Calculated properties

TiCo2Pt [P4/mmm] by EAM (force field) (remark: doubtful: it relaxed to a cell whose proportions differ from the given one's by over 8%) -> volume 13.4 Å3/atom
InSSe [P21/c] by PBEsol -> ΔEf -0.39 eV per atom
Au2AsPO8 [C2], +3.6% uniaxial strain along [010] by r2SCAN -> ε(0) 5.8
GaN2Sc [P3m1], uniaxial [1-100] strain of -1.5% by PBEsol -> lowest zone-center optical phonon frequency (negative if imaginary) 141.6 cm⁻¹
BaS3Sn2 [C2/c] by r2SCAN -> mean bond length between the S site and its 2 nearest neighbours 2.574 Å
magnesium boron nitride [P4/mmm], (001) in-plane biaxial strain of +3%, no out-of-plane cell relaxation by vdW-DF-cx (remark: without LO-TO splitting) -> ω_max(Γ) 1689 cm⁻¹
K3NaS4O10 [Pm] by r2SCAN -> ΔEf -1.68 eV per atom
Hf5Ni3 [P4/mmm] by r2SCAN -> C33 191.4 GPa, C44 42.09 GPa, Poisson's ratio (Voigt–Reuss–Hill average) 0.345, longitudinal sound speed in the polycrystalline material 4.042 km/s, polycrystalline shear wave velocity 1.966 km/s, Debye temperature ΘD from the average sound velocity 253.9 K
Ge2O6Ti [P-31m] by TM -> electron band mass 1.25 m0
AgHfPdPt [Pmmm] by LDA -> mean density of states in a window of roughly ±0.2 eV centred on EF 0.838 states/eV per atom, Fermi-surface average of vF 3.231 10⁵ m/s
MnSnZn [P4/nmm] by PBEsol (remark: not the ground state; without LO-TO splitting) -> ω_max(Γ) 247 cm⁻¹
double perovskite Ba2O6SbY by HSE06 -> ΔEf -2.82 eV per atom
SeTeZn2 [P4/mmm] by vdW-DF2 -> ΔEf -0.33 eV per atom
Ta2MnFeRu4 [I4/mmm] by PBEsol+DMFT -> maximum dynamically screened moment of a d shell in the paramagnetic state 3.630 μ_B, max. instantaneous d moment 3.795 μ_B
Mn4RhAu3 [I4/mmm] by AM05 (remark: not the ground state) -> mean density of states in a window of roughly ±0.2 eV centred on EF 0.708 states/eV per atom, spin polarization around the Fermi energy -44.39 %, highest spin magnetic moment among all atomic sites 3.712 μ_B
O6Sr2TiZr [C2/m], (001) in-plane biaxial strain of +1.6%, no out-of-plane cell relaxation by r2SCAN+D3(BJ)-ATM (remark: without LO-TO splitting) -> ω_max(Γ) 792 cm⁻¹